Calculated properties

Within DFT (r2SCAN), orthorhombic MnMgB$_{14}$ (space group Imma, orthorhombic) is found to have a net moment of 0.00 μB per atom.
Within DFT (r2SCAN), orthorhombic GaPt$_{2}$Y$_{2}$ (space group Immm, orthorhombic) is found to have a states at Fermi level with spin-orbit coupling of 0.55 per eV per atom.
Within r2SCAN+rVV10, tetragonal OsTl$_{2}$Br$_{6}$ (space group I4/mmm, tetragonal) is found to have a gap slope with pressure of -48.5 meV/GPa, a calculated gap slope with log volume of 1.15 eV, a calculated least direct gap slope with log volume of 0.72 eV, a log moment slope with log volume of 0.33 and a hydrostatic bulk modulus of 23.7 GPa.
monoclinic CoMgSr$_{3}$O$_{6}$ (space group C2/c, monoclinic) was studied in hybrid DFT (HSE06), where its calculated band gap equals 3.06 eV.